{"formula": "4-monolayer-thick MoSe2 film stacked AbA/BcB/CbC/BaB from bottom to top", "case": "sites lettered from the bottom, anions in capitals", "xc": "DFT (LDA)", "remark": "not checked against measurements", "van der Waals gap between the facing atomic planes of layers 1 and 2 from the bottom [Å]": 3.041, "van der Waals gap between the facing atomic planes of layers 2 and 3 from the bottom [Å]": 3.051, "van der Waals gap between the facing atomic planes of layers 3 and 4 from the bottom [Å]": 3.043}
{"formula": "aluminum–palladium neutral-atom pair in isolation", "case": "lowest electronic state found, relative to the separate atoms", "xc": "scalar-relativistic r2SCAN", "remark": "not checked against measurements", "interaction energy ΔE_int at 0.5 Å [eV]": 1132.4, "interaction energy ΔE_int at 0.6 Å [eV]": 644.9, "interaction energy ΔE_int at 0.7 Å [eV]": 390.1, "interaction energy ΔE_int at 0.8 Å [eV]": 244.6, "interaction energy ΔE_int at 0.9 Å [eV]": 154.9, "interaction energy ΔE_int at 1 Å [eV]": 96.75}
{"formula": "fcc Cu(111) / 4 atomic planes of fcc Al(111) / fcc Cu(111) junction", "case": "listed from the bottom up, matched at 9:7:9 surface cells, strained by up to 1%, each crystal's close-packed rows turned from the last one's by 19° then 19°, the two leads aligned", "xc": "LAK + Landauer transport", "remark": "the same calculation in r2SCAN missed its lab check on sharp joins of pure metals; an idealized interface", "Sharvin-corrected specific resistance [fΩ m²]": 0.247, "mean electron reflectivity [%]": 21.6, "Landauer conductance per unit cross-sectional area [×10¹⁵ S/m²]": 0.8757}
{"formula": "gaseous MoEtCl3⁻", "case": "quartet, anion of: trichloro(ethyl)molybdenum", "xc": "ωB97X-D3(BJ)", "Mo–C distance (center to ligand) [Å]": 2.102, "shortest Mo–Cl bond length (central atom to ligand) [Å]": 2.328, "longest Mo–Cl distance from the central atom to a ligand [Å]": 2.395, "smallest ∠(C–Mo–Cl) [°]": 95, "∠(C–Mo–Cl)_max [°]": 109, "smallest angle between two Mo–Cl bonds at the same Mo atom [°]": 102}
{"formula": "polar orthorhombic (Pca21) Hf0.5Zr0.5O2 with Ba on 3.12% of the cation sites and compensating vacancies on 1.56% of the O sites", "case": "stress-free, one quasi-random Zr16Hf15BaO63 cell, single domain, axis 1 the long one and 3 along the polarization as counted from fluorite", "xc": "DFT-r2SCAN", "remark": "not checked against measurements", "C44 [GPa]": 88, "C55 [GPa]": 81, "C66 [GPa]": 115}
{"formula": "LaNi4B", "sg": "P6/mmm", "case": "r2SCAN structure", "xc": "r2SCAN + Boltzmann transport with a constant mean free path", "remark": "not checked against measurements", "orbital contribution to the transverse MR ratio (3-axis avg., B·λ = 100 T·nm) [%]": 2.2, "orbital contribution to the transverse MR ratio (3-axis avg., B·λ = 1000 T·nm) [%]": 52, "orbital Δρ∥/ρ0 averaged over three axes at Bℓ = 100 T·nm [%]": 1.3, "orbital Δρ∥/ρ0 averaged over three axes at Bℓ = 1000 T·nm [%]": 31}
{"formula": "gas-phase ion-pair formation e⁻ + NEtMe2 → CH2NMe2⁺ + CH3⁻ + e⁻", "case": "parent molecule: ethyldimethylamine", "xc": "PBE0-D3(BJ)//ωB97X-D3(BJ)", "remark": "not checked against measurements", "Eth (thermochemical, 0 K) [eV]": 8.99}
{"formula": "amorphous In-Ga-Zn oxide (In:Ga:Zn = 5:1:6)", "case": "O atom (bonded to 2 In and 2 Zn at 2.07 to 2.19 Å), defect-free, quenched sample 2", "xc": "HSE06 on r2SCAN geometries", "remark": "such values missed their lab check; a learned potential made the glass", "C_Q (e²qQ/h) of ¹⁷O [MHz]": -3.79}
{"formula": "gaseous MnBr(CO)5", "case": "name: bromopentacarbonylmanganese", "xc": "ωB97M-V//ωB97X-D3(BJ)", "Mn 3d character of the orbital vacated on vertical ionization [%]": 66, "Br 4p character of the orbital vacated on vertical ionization [%]": 20, "O 2p character of the orbital vacated on vertical ionization [%]": 8, "C 2p character of the orbital vacated on vertical ionization [%]": 5, "r_rms (ionized orbital, vertical ionization) [Å]": 1.7}
{"formula": "ZrO2", "sg": "P4_2/nmc", "case": "vanadium at the Zr position", "xc": "DFT-r2SCAN", "remark": "this charge state isn't settled", "net atomic charge of V from Bader analysis, defect charge state -3 [e]": 1.55}
{"formula": "InGaZnO4 (amorphous)", "case": "metal with a share of the trapped electrons at an O vacancy (charge 0)", "xc": "LAK on r2SCAN geometries", "remark": "such values missed their lab check; a learned potential made the glass; some sites may ionize in a larger cell; some sites include a lasting rearrangement of the glass", "size of the quadrupole coupling C_Q of ⁷¹Ga (mean over the 7 sites where it's bonded to 4 O) [MHz]": 20.6}
{"formula": "4H-SiC", "case": "Ga at the C position (GaC), 4H polytype, hexagonal (h) C site, charge +2, 3 unpaired electrons, no free-carrier scattering, 1e20 defects/cm³", "xc": "PBEsol (partly with r2SCAN force constants) + T-matrix and Boltzmann transport", "remark": "the same calculation in r2SCAN missed its lab check on dopants that give free carriers; the defect's scattering is probably a little low; leaves out scattering by the defect's spin or reorientation; from a small supercell, whose images affect the defect strongly", "300 K lattice thermal conductivity k⊥c [W m-1 K-1]": 160, "lattice thermal conductivity along the c axis at 300 K [W m-1 K-1]": 144}
{"formula": "the gas-phase reaction RhBr3 + H2 → RhHBr2 + HBr", "xc": "r2SCAN-D4//PBE0-D3(BJ)", "remark": "not checked against measurements; a ground state's spin is unsure", "enthalpy of reaction at 298 K [kJ mol⁻¹]": 32.1}
{"formula": "gas-phase reaction Hf(iBu)Cl3 → HfCl3 + iBu", "xc": "PBE0-D3(BJ)", "interatomic distance from hafnium to the carbon atom of the leaving ligand in the reactant [Å]": 2.150, "total WMBO to the leaving ligand": 0.89, "relaxed force constant of the cleaved bond, before cleavage [N/m]": 232, "total Bader charge of the departing ligand in the reactant complex [e]": -0.45, "non-ZPE-corrected dissociation energy to fragments in their unrelaxed geometries [kJ mol⁻¹]": 364}
{"formula": "low-density amorphous form of SiO2", "case": "one HCl molecule, at one cell's bottleneck, in a ring of 10 Si and 10 O atoms, centred 2.72 Å from the nearest atom of the undisturbed glass, closest contact H to O 2.35 Å", "xc": "rev-vdW-DF2 on r2SCAN+rVV10 geometries", "remark": "not checked against measurements; the glass is a bond-switching model", "permeation activation energy EP (maximum along the most favorable pathway through the glass, measured from the free gas) [eV]": -0.08, "Ea for diffusion (highest transition state on the easiest route through the glass vs. the most stable site) [eV]": 0.30}
{"formula": "SiI4 on the Ru/Si-terminated CsCl-type RuSi(110) surface", "xc": "RPBE//rev-vdW-DF2", "remark": "the same calculation in rev-vdW-DF2 missed its lab check; a pose with a barely broken bond is lower; some starts fell apart, so it may be short-lived", "Ead (negative = bound) [eV]": 0.11, "ΔEf (vs. HI(g), SiH4(g), H2(g)) [eV]": -2.21}
{"formula": "aqueous conversion of [In(C6H4O2)(OH)(H2O)3] (octahedral, singlet, ligand bound by 2 phenolic O) to [In(C6H4O2)(OH)(H2O)4] (capped trigonal prismatic, singlet, ligand bound by 2 phenolic O)", "case": "balanced by liquid water; ligand, in any protonation state: catecholate", "xc": "ωB97M-V/SMD//B3LYP-D4 with 12 explicit outer waters and a learned potential's vibrations", "remark": "not checked against measurements; unsure by about 10 kJ/mol", "standard-state Gibbs free energy change (25 °C) [kJ mol⁻¹]": 22.0}
{"formula": "amorphous Al2O3 with 7.2 OH/nm²", "case": "reaction Mo(cht)(CO)3 → Mo(cht)(CO)2* + CO (Mo(cht)(CO)3 = tricarbonyl(cycloheptatriene)molybdenum) at a full inhibitor layer of bis(dimethylamino)dimethylsilane (bound by SiMe2(NMe2)2 + H* → SiC4H12N* + C2H7N; 1.8 per nm²), 1.11 nm² cell", "xc": "r2SCAN+rVV10", "remark": "not checked against measurements; from a constrained structure, not a true saddle; one patch of a glass that a learned potential made; the constraint may raise the top; the slab has a lower form", "energy of the transition state with respect to the separated reactants [eV]": 1.68, "transition-state energy relative to the adsorbed state [eV]": 2.36, "transition-state energy difference between the inhibited and uninhibited surfaces (inhibited − uninhibited, each at its best site) [eV]": 1.49}
{"formula": "gas-phase reaction CF3CHCHC(CF3)O → CF2CHCHC(CF3)O + F", "xc": "ωB97M-V//PBE0-D3(BJ)", "remark": "not checked against measurements", "enthalpy of reaction at 298 K [kJ mol⁻¹]": 435.8}
{"formula": "gas-phase dissociative ionization e⁻ + SnMe(NH2) → Sn(NH2) + CH3⁺ + 2 e⁻", "xc": "ωB97M-V//ωB97X-D3(BJ)", "remark": "not checked against measurements", "Eth (thermochemical, 0 K) [eV]": 12.21}
{"formula": "PFCl → PCl + F (gas phase)", "xc": "CCSD(T)//ωB97X-D3(BJ)", "remark": "not checked against measurements", "ΔE_diss(0 K) [eV]": 4.79}
{"formula": "interstitial Zn in amorphous Al3O3N", "case": "Fermi level at mid-gap", "xc": "DD-PBE0 on r2SCAN geometries", "remark": "not checked against measurements; a learned potential made the glass", "stable charge state q [e]": 2}
{"formula": "β-Si3N4(0001) with 6.0 NH2 and 6.0 NH per nm²", "case": "Al atom (bonded to C and 2 Cl, and to N of the surface) of intact adsorbed AlMeCl2, coverage 0.67 per nm²", "xc": "r2SCAN ΔSCF on r2SCAN+rVV10 geometries", "remark": "its lab check passed, but had no case like this; its calibration, in a metal, may not carry over", "aluminum 2p3/2 ionisation energy referred to the adsorbate-free surface's vacuum level after calibration against a single measured line [eV]": 78.01}
{"formula": "bare Cu(111)", "case": "NH3 adsorbed on a full inhibitor layer of aniline (bound by aniline → C6H6N* + ½ H2; 5.4 per nm²), 1.48 nm² cell", "xc": "r2SCAN+rVV10", "remark": "this method missed its lab check on layers' densities and losses; the reference surface relaxed to a lower form", "non-dissociative adsorption energy (negative if bound) [eV]": -0.27}